r2SCAN+rVV10 run on clean Mo(110), Cl atom (bonded to Al, and to 2 Mo of the surface) of intact adsorbed AlMeCl2, areal coverage of 0.89 per square nanometer (remark: at best metastable, as a reacted form is lower) finished: length of the Cl–Al bond = 2.45 Å, distance from Cl to the nearest surface Mo atom = 2.57 Å, d_max(Cl–Mo) to the surface = 2.66 Å, vertical distance above the highest heavy atom of the adsorbate-free surface = 2.3 Å
r2SCAN+rVV10 run on clean NiSi(010) surface (indexed in Pnma with b as the shortest axis), Cl atom (bonded to Al, and to Si of the surface) of intact adsorbed AlMeCl2, areal coverage of 0.89 per square nanometer (remark: the thin slab distorts; the surface is metastable, as it has a lower form; at best metastable, as a reacted form is lower) finished: length of the Cl–Al bond = 2.33 Å, adsorbate–surface Cl–Si bond length = 2.29 Å, vertical distance above the highest heavy atom of the adsorbate-free surface = 2.0 Å